Simulation summary

| formula | system | functional | remark | pre-reaction adsorption energy, negative for a bound state [eV] |
|---|---|---|---|---|
| Si0.5Ge0.5(100)-(2×1), with one Cl on each dimer atom | etch step Cl(g) → Cl (on its neighbour Si), with none of the surface's bonds parted (the first reaction of Cl• near the Si-Si back bond of (*Ge)(*GeCl)(*Si)SiCl), 1.22 nm² cell | HSE06-D3(BJ)//r²SCAN+rVV10 with a CCSD(T) cluster correction | not checked against measurements; one random arrangement of the alloy; without the halogen atom's spin-orbit coupling | -0.19 |